Calculated properties

formula & symmetry & case & functional & remark & result \\
\hline
the reaction Ru(acac)2(CO)2* → Ru(acac)2(CO)* + CO* on Ru(0001) precovered with 5.7 CO per nm² & - & 1.59 nm² cell, acac: acetylacetonate & optB88-vdW//rev-vdW-DF2 & the same calculation in rev-vdW-DF2 missed its lab check on clean surfaces' barriers; it binds differently on the clean surface & E$_{TS}$(covered) − E$_{TS}$(clean), both relative to the gas phase 0.37 eV \\
α-cristobalite SiO$_2$(101) with an F coverage of 4.9 nm⁻² & - & ligand transfer F* + Si(CH3)3(OCH3) → OCH3* + SiF(CH3)3, which hands OCH3 to a top Si atom (originally bonded to 3 O and 1 F), 1.63 nm² cell & RPBE//r2SCAN+rVV10 & not checked against measurements & reactant adsorption energy before reaction (negative means binding) 0.32 eV; ΔE (separated reactants → separated products) -0.19 eV; reaction energy with products still adsorbed, relative to the separated reactants 0.03 eV; product desorption energy -0.22 eV \\
Re_6/θ-TaN(0001) with 1 ML NH occupying the next N sites & - & lowest form found, unreacted with the surface & r2SCAN+rVV10 & this method missed its lab check; a lower flat form between the capping groups may have been missed; rests on an intact structure that is metastable against reacting with the surface; the program warned about an electronic state; the slab's magnetism may be an artefact; a cluster changed between flat and heaped in this method; an idealized termination & island binding energy per atom with respect to well-separated adatoms (> 0 if bound) 1.58 eV; reaction energy for cluster(N) → cluster(N−1) + isolated adatom, all adsorbed 2.78 eV; ΔE per atom relative to bulk metal 3.12 eV; average binding energy per atom of the supported cluster, free-atom reference (positive = bound) 4.84 eV; energy to split into supported clusters of 4 and 2 atoms 3.60 eV; energy to split into supported clusters of 3 and 3 atoms 1.55 eV \\
hexagonal lanthana & - & Ge-Ge pair (Ge$_\text{La}$–Ge$_\text{La}$), charge -1, spin 1/2, about C1 symmetry, nucleus: O with 1 Ge at 1.82 Å and 3 La at 2.55 to 2.63 Å, 1.82 Å from the atom with the most spin & HSE06 & this charge is never the stable one & isotropic ¹⁷O HFCC -45.2 MHz; anisotropic ¹⁷O hyperfine coupling constant b (A∥ = a + 2b) -15.3 MHz; e²qQ/h for ¹⁷O -4.95 MHz; nuclear quadrupole coupling asymmetry η 0.33; spin-up minus spin-down electron count in the atom's Voronoi cell 0.092 electrons; PAW-sphere s spin population of the atom 0.006 electrons \\
Zr(NEtMe)4 adsorbed on β-Si3N4(0001) with 6.0 OH and 6.0 NH per nm² & - & coverage 0.67 per nm², reacted: ZrC12H33N4 (with H from the surface, on O) & r2SCAN+rVV10 & not checked against measurements; the surface is metastable, as it has a lower form; other products may be lower & energy change on reactive adsorption of the gas-phase molecule (negative if exothermic) -2.01 eV \\
V_O–H complex, with one H inside the vacancy, in a-InGaSnZnO (In:Ga:Sn:Zn = 2:1:1:2) & - & mean over sites & HSE06 (relaxed in HSE06) & a learned potential made the glass; not checked against measurements; the RPA puts such levels lower in energy; some of its traps are shallow in r2SCAN, and may ionise in a larger cell; at some sites another trap is over 1 eV lower & transition level ε(+/−) measured down from the CBM -0.76 eV; E$_{CBM}$ − ε(+1/-1), with any energy-lowering hop made in each charge state -0.82 eV \\
fifth transition state in the aqueous cleavage of the Ge-N bond of GeF3-NHGe(OH)3 (a cluster model of the oxidised surface of a nitride of Ge) by HF & - & 3 further explicit waters, etchant at 1 mol/L, associative path; at this point: Ge-N breaks & B3LYP-D4/C-PCM & - & Ge-N bond distance (bond to the leaving group) 3.418 Å; imaginary frequency magnitude 54 1/cm \\
polar orthorhombic (Pca21) HfO2 with Sc on 12.5% of the cation sites and compensating vacancies on 3.12% of the O sites & - & (001) film at +2% biaxial strain, one quasi-random Hf28Sc4O62 cell, lowest unconstrained path found for polarization reversal in 32 formula units & r2SCAN & not checked against measurements; the path passes a structure below both polar states & ferroelectric switching barrier 24.3 meV per formula unit \\
amorphous-phase Ga$_2$O$_3$ & - & O atom (bonded to 3 Ga; 3.10 Å from the defect) at interstitial H (charge +1; as a hydroxyl; nearest metals Ga at 2.4 Å, Ga at 2.5 Å, Ga at 3.0 Å, Ga at 3.1 Å and Ga at 3.2 Å) & r2SCAN & such values missed their lab check; a learned potential made the glass & ¹⁷O C_Q 4.36 MHz; asymmetry parameter of the nuclear quadrupole interaction 0.56 \\
amorphous In-Ga-O with In:Ga = 1:2 & - & In atom (bonded to 6 O; 3.55 Å from the defect) at an O vacancy (charge +2; the missing O was bonded to 2 In and 1 Ga; nearest metals Ga at 2.2 Å, In at 2.5 Å, Ga at 2.5 Å, In at 2.9 Å and In at 3.5 Å) & LAK on r2SCAN geometries & such values missed their lab check, which had only other elements; a learned potential made the glass & ¹¹⁵In NMR quadrupolar coupling parameter C_Q 169 MHz \\
AlN (aluminum nitride) & - & Mg-Zn pair (Mg$_\text{Al}$–Zn$_\text{Al}$), charge +1, spin 3/2, about C1 symmetry, nucleus: N with 3 Al at 1.91 Å and 1 Mg at 2.25 Å, with the most spin & PBEsol on HSE06 geometries & the ground state is unsure & isotropic hyperfine parameter A$_{iso}$ of ¹⁴N 2.61 MHz; axial part b of the ¹⁴N hyperfine interaction (A∥ = a$_{iso}$ + 2b) 5.44 MHz; ¹⁴N nuclear quadrupole coupling constant 2.52 MHz; spin-up minus spin-down electron count in the atom's Voronoi cell 0.384 electrons \\
clean GaN(10$\bar{1}$0) slab & - & gain peak (mostly the symmetric C-H stretch of CH3 bonded to N; the higher in wavenumber of 2 such) in the infrared difference spectrum (after less before, reacting groups only, field normal to the surface, 20 cm-1 line width) of the step Hf(NMe2)4 → Hf(NMe2)3* + NMe2*, 1.0 nm² cell & r2SCAN+rVV10 & the product may have lower forms & harm. freq. 2958 1/cm \\
wurtzite ZnO with Ga on 8.33% of the cation sites and compensating vacancies on 4.17% of the cation sites & - & stress-free, one quasi-random Zn42Ga4O48 cell, uniform polarization reversal through the layered hexagonal structure & LDA & the same calculation in r2SCAN+rVV10 missed its lab check; real films switch at far lower fields & intrinsic coercive field for forward switching, from the steepest slope of the energy path 17.1 MV/cm; theoretical intrinsic coercivity from the steepest slope of the polarization-reversal path, backward 15.7 MV/cm \\
YCl$_2$(H$_2$O)–OY(OH)$_2$(H$_2$O) + H2O (aqueous Y–O cleavage, Y$_2$O$_3$ cluster model) & - & 3 further explicit waters, in pure water, hydrolysis & B3LYP-D4/C-PCM & this method missed its lab check; the metal has fewer neighbors than in many solids, so may react far more easily than its film; the metal may hold too few waters; ωB97M-V's barriers on metals are below measured ones; forms with a further bridge, which can be much lower, were left out & free energy rise between the two structures that determine the ωB97M-V barrier (25 °C) 51.1 kJ mol⁻¹ \\
amorphous In-Ga-Zn-O (In:Ga:Zn = 1:4:1) & - & Zn atom (bonded to 4 O; 2.72 Å from the defect) at interstitial H (charge -1; as H on metal; nearest metals Ga at 1.7 Å, Ga at 1.8 Å, Ga at 2.6 Å, Zn at 2.7 Å and In at 3.1 Å) & r2SCAN & not checked against measurements; a learned potential made the glass; usually not the lowest form at this charge; without the cell's charged background, about 0.2 eV higher per unit of positive charge; with the core hole its sign may differ & Zn 1s binding energy shift in the initial-state approximation, relative to the Zn mean in the pristine film 0.24 eV; Zn 1s binding energy shift without final-state effects, relative to the same atom in the absence of the defect 0.08 eV \\
amorphous Al2O3 with 7.2 OH per nm² & - & C atom (bonded to 2 H, C and Si) of intact adsorbed (3-aminopropyl)triethoxysilane, coverage 0.45 per nm² & PBEsol ΔSCF on r2SCAN+rVV10 geometries & its lab check passed, but had no case like this; one small patch, and a learned potential made the glass; the surface is metastable, as it has a lower form & C 1s core-level binding energy (CLBE, from the surface's pre-adsorption vacuum level, aligned to one measured peak) 289.57 eV \\
clean RuAl(110) & - & ordered monolayer of the phosphonic acid C11H26NO3P (R-PO(OH)2 → RPO3H* + ½ H2, R = 11-aminoundecyl), 3.19 molecules per nm², 2 per cell & r2SCAN+rVV10 on rev-vdW-DF2 geometries & this kind of calculation missed its lab check; r2SCAN+rVV10's magnetism here may be an artefact; such changes were mostly too negative & ΔWF upon coating -1.76 eV \\
a-Si:H with 10 at.% H (H$_{12}$Si$_{108}$ model) & - & reaction Si-H + HBr → Si-Br + H2 of one molecule with one Si-H bond, at one 1.5 Å bond picked for a low product, with the attacked Si bonded to 1 H and 3 Si, and the leaving H to 1 Si, before the molecule comes & r2SCAN+rVV10 & a learned potential made the glass & QTAIM charge of the attacked Si center 0.71 e; Bader effective charge of the departing H atom -0.63 e \\
Al$_3$Ru$_2$ & No. 139 & freestanding 1.86-nm-thick (101)-oriented thin film, 31 atomic layers, both faces Al-terminated and cut 0.58 Å above the next Al layer, 300 K, current along [010], by projection on atomic spheres & r2SCAN & - & fraction of the ballistic conductance carried by layer 7 from the top (Al) 0.7 %; fraction of the ballistic conductance carried by layer 8 from the top (Ru) 6.8 %; fraction of the ballistic conductance carried by layer 9 from the top (Ru) 6.0 %; fraction of the ballistic conductance carried by layer 10 from the top (Al) 0.7 %; fraction of the ballistic conductance carried by layer 11 from the top (Al) 0.3 %; fraction of the ballistic conductance carried by layer 12 from the top (Al) 0.7 % \\
gaseous TeH(NEt2) & - & name: (diethylamido)hydridotellurium & G0W0@ωB97X-D3(BJ)//ωB97X-D3(BJ) & - & binding energy of the occupied level numbered 1 from the HOMO, degenerate sets counted once 8.1 eV \\
uncovered (110) face of molybdenum & - & band of the symmetric C-H stretch of CH3 bonded to N (one mode per cell) at the reacting site after the step NMe2* → MeN=CH2* + H* (earlier: NMe2 is adsorbed alone), 1.1 nm² cell & PBEsol & the product may have lower forms & bond length averaged over the stretching bonds 1.106 Å \\
CoSi$_2$ (cobalt disilicide) & No. 225 & H$_\text{i}$ migration & RPBE on rescaled r2SCAN geometries & not checked against measurements & classical energy barrier to three-dimensional migration (no ZPE) 0.18 eV; E$_m$ for 3D diffusion (incl. r2SCAN ZPE) 0.15 eV \\
OSG (SiCOH) with a Si-CH$_2$-Si to Si-O-Si ratio of 1:3 (Si$_{32}$C$_{16}$O$_{48}$H$_{32}$ cell) & - & reaction Si-C + H2S → Si-SH + H-C of one molecule with one Si-C bond, at one 1.85 Å bond picked for a low transition state, with the attacked Si bonded to 2 O and 2 C, and the leaving C to 2 H and 2 Si at angles of 106°, 111° and 114° to the bond & transition-state theory on r2SCAN+rVV10 & not checked against measurements; the glass is a bond-switching model; may be several orders of magnitude too high; no tunnelling or back reaction & log10 of the rate constant in s⁻¹ from the pre-reaction complex at 25 °C -27.2; base-10 logarithm of the per-bond reaction rate in s⁻¹ under equilibrium with the gas phase (p = 1 bar, T = 25 °C) -27.2 \\
4H-silicon carbide & - & S-C pair (S$_\text{C}$–C$_\text{i}$), 4H polytype, charge +1, spin 1/2, on the hexagonal site of C, about C1 symmetry, nucleus: Si with 3 C at 1.80 to 1.85 Å and 1 S at 2.19 Å, 2.31 Å from the atom with the most spin & DD-PBE0 on HSE06 geometries & the isotropic part lacks core polarization & ²⁹Si isotropic hf coupling (A$_{xx}$ + A$_{yy}$ + A$_{zz}$)/3 -57.6 MHz; anisotropic part b of the silicon-29 hyperfine interaction (where A∥ = a + 2b) -5.24 MHz \\
Si dangling bond (three O back bonds) near the SiO$_2$/Si(001) interface (model 4) & - & 3.8 Å into the amorphous SiO2 from interface 1, total charge +1, reaction: Si-H + H on an anion → bare Si + H2 & r2SCAN + harmonic transition-state theory & one path at one site in one model; the bonds that change differ from those named; the reactants have a lower arrangement; only H's modes are counted; no tunnelling; the same calculation in HSE06 missed its lab check & KIE (k$_H$/k$_D$) of the forward reaction at 125 °C 3.3; KIE (k$_H$/k$_D$) of the forward reaction at 400 °C 2.2 \\
gallium dangling bond back-bonded to three N atoms with an O atom added, near the interface of SiO$_2$ on the polar faces of Al$_{0.25}$Ga$_{0.75}$N & - & 0.6 Å into the Al0.25Ga0.75N from interface 1, the metal face, (0001), of Al0.25Ga0.75N against SiO2 & HSE06 & one site in one model; a lower structure may be missing; the passivant also bonds to other atoms; the passivant doesn't stay bonded at the defect; the defect moves or rebonds away from this site; this method missed its lab check & +1/-1 CTL relative to the Al$_{0.25}$Ga$_{0.75}$N VBM 1.30 eV \\
amorphous In-Ga-Zn-O (In:Ga:Zn = 1:1:4) & - & In atom (bonded to 5 O; 2.92 Å from the defect) at interstitial H (charge -1; as H on metal; nearest metals Zn at 1.6 Å, Zn at 1.7 Å, In at 2.9 Å, In at 2.9 Å and Zn at 3.0 Å) & r2SCAN & such values missed their lab check, which had only other elements; a learned potential made the glass; usually not the lowest form at this charge & ¹¹⁵In NMR quadrupolar coupling parameter C_Q -258 MHz; asymmetry parameter of the nuclear quadrupole interaction 0.50 \\
diamond-cubic Ge & Fd-3m & O migration by the interstitial mechanism, path: the lowest for long-range travel, charge 0 & DD-r2SCAN & the same calculation in r2SCAN missed its lab check & migration volume ΔV$_m$ = ∂E$_m$/∂P -2.3 Å^3; lowest slope of migration energy vs. tensile biaxial strain in the (001) plane among hop orientations -31 meV/%; strain derivative of the migration barrier for biaxial strain in the (001) plane (tensile positive), maximum over orientations 102 meV/%; min. dE_m/dε over orientations (uniaxial stress ∥ [110], tensile ε > 0) -49 meV/%; highest change in migration barrier per unit tensile strain over all orientations, uniaxial stress along [110] 93 meV/% \\
H interstitial in amorphous In-Sn-Zn-O (In:Sn:Zn = 3:1:2) & - & 145-atom sample no. 3 & HSE06 (relaxed in HSE06) & a learned potential made the glass; not checked against measurements; the RPA puts such levels lower in energy & position of the (+1/-1) defect level below the bottom of the conduction band (energetically most favourable site for each charge, hydride centres only at -1) -1.23 eV; E$_{CBM}$ − ε(+1/-1), each charge state in its own ground-state site -0.73 eV \\
lone Co adatom on 3% biaxially compressed Au(111) & - & - & r2SCAN+rVV10 & this method missed its lab check on metal adatoms & adsorption energy relative to the free atom (negative = bound) -3.062 eV \\
clean anatase TiO$_2$(101) & - & O atom (bonded to C; one of 4 alike) of intact adsorbed W(CO)6, coverage 0.86 per nm² & HSE06 ΔSCF on r2SCAN+rVV10 geometries & its lab check passed, but had no case like this & O 1s core-level binding energy (CLBE, from the surface's pre-adsorption vacuum level, aligned to one measured peak) 539.50 eV; O 1s CLS relative to the substrate component 3.85 eV \\
amorphous In-Ga-Zn-O (In:Ga:Zn = 2:1:1) & - & O atom (bonded to 3 In and 1 Zn; 2.73 Å from the defect) at an O vacancy holding one H (charge +1; as H on metal; the missing O was bonded to 1 In and 2 Ga; nearest metals Ga at 1.7 Å, Ga at 2.2 Å, In at 2.3 Å, In at 3.0 Å and Zn at 3.4 Å) & r2SCAN & not checked against measurements; a learned potential made the glass; without the cell's charged background, about 0.2 eV higher per unit of positive charge; with the core hole its sign may differ & O 1s binding energy shift in the initial-state approximation, relative to the O mean in the pristine film -0.32 eV; O 1s binding energy shift without final-state effects, relative to the same atom in the absence of the defect 0.01 eV \\